DFT results

Formula	Space group	System	experimental value	Functional	Result
BaPb₃V₄O₁₂	R-3	-	-	PBE+U	lattice parameter along the a axis 11.22 Å; lattice constant c 6.836 Å
hexagonal nickel monoselenide	-	-1% biaxial strain in the (0001) plane	unstrained NiSe (NiAs type, P63/mmc): a = 3.66, c = 5.33 Å (composition may deviate from nominal); unstrained NiSe (hexagonal, P63/mmc): density = 7.2 g/cm³ (298 K)	GGA-PBEsol	lattice parameter along the a axis 3.616 Å; lattice constant c 5.159 Å; ρ 7.827 g cm⁻³; average nearest-neighbour interatomic distance 2.454 Å; shortest Se–neighbor distance in the first coordination shell 2.454 Å; longest Se–neighbour distance in the first coordination sphere 2.454 Å
RuCoNi₂Al₄	R-3m	+0.8% biaxial strain in the (0001) plane	-	GGA-PBE	lattice parameter along the a axis 4.154 Å; lattice constant c 20.17 Å; ρ 6.368 g cm⁻³; average nearest-neighbour interatomic distance 2.490 Å; shortest Ru–neighbor distance in the first coordination shell 2.555 Å; longest Ru–neighbour distance in the first coordination sphere 2.560 Å
LiCo₆P₄	P-6m2	-	-	GGA-PBE	lattice parameter along the a axis 6.535 Å; lattice constant c 3.330 Å; ρ 6.532 g cm⁻³; average nearest-neighbour interatomic distance 2.259 Å; shortest P–neighbor distance in the first coordination shell 2.176 Å; longest P–neighbour distance in the first coordination sphere 2.309 Å
Si₂CGe	P-4m2	+2% biaxial strain in the (001) plane	-	GGA-PBE	lattice parameter along the a axis 3.520 Å; lattice constant c 5.050 Å; ρ 3.738 g cm⁻³; average nearest-neighbour interatomic distance 2.100 Å; shortest C–neighbor distance in the first coordination shell 2.024 Å; longest C–neighbour distance in the first coordination sphere 2.024 Å
Cd₂TiSnO₆	R3	+1.6% biaxial strain in the (0001) plane	-	r²SCAN	lattice parameter along the a axis 5.474 Å; lattice constant c 14.72 Å; ρ 6.359 g cm⁻³; average nearest-neighbour interatomic distance 2.042 Å; shortest O–neighbor distance in the first coordination shell 1.929 Å; longest O–neighbour distance in the first coordination sphere 2.411 Å
ZrTaNb₂N₄	P3m1	-	-	GGA-PBEsol	lattice parameter along the a axis 2.995 Å; lattice constant c 11.04 Å; ρ 9.950 g cm⁻³; average nearest-neighbour interatomic distance 2.194 Å
In₂GaP₃	I-4m2	-	-	GGA-PBEsol	lattice parameter along the a axis 4.046 Å; lattice constant c 17.26 Å; ρ 4.612 g cm⁻³; average nearest-neighbour interatomic distance 2.460 Å